Simulation summary

With r²SCAN+rVV10, we obtain for cubic Mn7Co (#225) (remark: not the ground state; doubtful) an average volume per atom of 10.3 Å^3/atom.